Computed values

crystal; symmetry; system; functional; remark; result
Cu2CdSiS2Se2; C2; -; RS-DDH; -; "computed widest DOS gap near the Fermi level EF 1.786 eV; computed E_gap (HOMO-LUMO) 1.786 eV"
BaCa2Sn(110) surface; Cmcm; film thickness 9.5 Å; HSE06 hybrid DFT; doubtful: it includes the strain energy of another functional's geometry; surface formation energy 0.67 J/m²